Q: What does HSE06 give for tetragonal Ba1 C1 Sn1 Sr2 in P4/mmm?
A: The elastic constant C33 is 88.73 GPa, the elastic constant C44 is 28.90 GPa, the Poisson's ratio (Voigt–Reuss–Hill average) is 0.178, the longitudinal sound velocity vl (polycrystalline) is 4.045 km/s, the transverse acoustic velocity vT in polycrystalline form is 2.533 km/s and the elastic Debye temperature θD is 263.1 K.

Task: estimate the PBEsol result for trigonal Ge1 Pb1 Si4 in P3m1.
Answer: elastic constant C33 140.5 GPa, elastic constant C44 36.71 GPa, Poisson's ratio (Voigt–Reuss–Hill average) 0.269, longitudinal sound velocity vl (polycrystalline) 5.013 km/s, transverse acoustic velocity vT in polycrystalline form 2.820 km/s and elastic Debye temperature θD 327.3 K

Task: estimate the PBEsol result for tetragonal Mg1 Mo1 Pd6 in P4/mmm.
Answer: elastic constant C33 258.9 GPa, elastic constant C44 110.8 GPa, Poisson's ratio (Voigt–Reuss–Hill average) 0.295, longitudinal sound velocity vl (polycrystalline) 5.340 km/s, transverse acoustic velocity vT in polycrystalline form 2.879 km/s and elastic Debye temperature θD 390.5 K

Task: estimate the PBEsol result for tetragonal Cd1 Ni6 Ta1 in P4/mmm.
Answer: elastic constant C33 273.2 GPa, elastic constant C44 119.8 GPa, Poisson's ratio (Voigt–Reuss–Hill average) 0.310, longitudinal sound velocity vl (polycrystalline) 5.398 km/s, transverse acoustic velocity vT in polycrystalline form 2.831 km/s and elastic Debye temperature θD 410.8 K

Task: estimate the PBEsol result for hexagonal Al1 B2 in P6/mmm.
Answer: elastic constant C33 396.5 GPa, elastic constant C44 57.30 GPa, Γ-point frequency of the computational cell's topmost phonon branch 996.3 cm⁻¹, Poisson's ratio (Voigt–Reuss–Hill average) 0.217, longitudinal sound velocity vl (polycrystalline) 10.83 km/s and transverse acoustic velocity vT in polycrystalline form 6.512 km/s

Q: What does HSE06+D3(BJ) give for rhombohedral F6 Ge4 S1 in R3?
A: The elastic constant C33 is 10.42 GPa, the elastic constant C44 is 7.77 GPa and the Poisson's ratio (Voigt–Reuss–Hill average) is 0.296.

Task: estimate the PBEsol result for MgLaPt in P4/nmm.
Answer: elastic constant C33 89.10 GPa, elastic constant C44 23.56 GPa, Drude plasma energy ħω_p averaged over directions 4.143 eV, bare in-plane plasma frequency ωp,ab 4.584 eV, ħω_p,c 3.078 eV and (ρλ)_avg over directions 14.04 10⁻¹⁶ Ω m²

Task: estimate the PBEsol result for trigonal Pt2 Si1 Zn2 in P-3m1.
Answer: elastic constant C33 204.2 GPa, elastic constant C44 64.52 GPa, Drude plasma energy ħω_p averaged over directions 6.324 eV, bare in-plane plasma frequency ωp,ab 6.816 eV, ħω_p,c 5.202 eV and (ρλ)_avg over directions 11.17 10⁻¹⁶ Ω m²